Computed values

r2SCAN+rVV10 predicts that TiAl3(112)/TlF(100) has a closest atomic contact across the interface of 2.86 Å and a potential step due to the interface dipole of 0.857 eV. r2SCAN+rVV10 gives NiS(02-21)/perovskite CaSnO3(010) a closest atomic contact across the interface of 1.92 Å and a potential step due to the interface dipole of 0.538 eV. r2SCAN+rVV10 with HSE06 band edges gives ZnO(10-10) covered by AlN(10-10) a VBO (AlN − ZnO) of 0.128 eV and a CBO (AlN − ZnO) of 3.25 eV. When the interface of AlN with ZnO is measured, the valence band offset is 0.4 eV (in size, film, ZnO grown by plasma-enhanced MBE, XPS) and the conduction band offset is 3.3 eV (AlN's edge is the higher, film, ZnO grown by plasma-enhanced MBE, XPS). r2SCAN+rVV10 gives Fm-3m LiBr(110) on I-42d CuGaS2(101), fit 2 a work of separation of 0.401 J/m², a closest atomic contact across the interface of 2.41 Å and a potential step due to the interface dipole of -1.12 eV.